Formula & Space group & Case & Method & Remark & Solution energy of Sb relative to bulk Sb and bulk Ta [eV] \\
\hline
TaSi2 & No. 180 & Sb_Ta center & DFT (r2SCAN) & not checked against measurements & 6.49 \\